Calculated properties

| formula | space group | theory | remark | formation energy [eV per atom] |
|---|---|---|---|---|
| tin carbide Sn$_{11}$C | P3m1 | optPBE-vdW | - | 0.33 |
| InGa$_5$Se$_5$S | Cm | HSE06+D3(BJ) | - | -0.68 |
| In$_2$SeS | R3m | RPA@r2SCAN | doubtful: it includes the strain energy of another functional's geometry | -0.60 |
| intermetallic LaCuAl$_2$Ga | I4mm | HSE06 | - | -0.61 |
| potassium rubidium thallium iodide KRbTlI$_3$ | C2/c | LDA | - | -1.50 |
| Li$_2$SbTe | Amm2 | PBEsol | - | -0.44 |
| Hf2Mo2C3 | I4/mmm | RPA@r2SCAN | - | -0.51 |
| Cs$_2$PtF$_4$Cl$_2$ | I4/mmm | r²SCAN | - | -2.10 |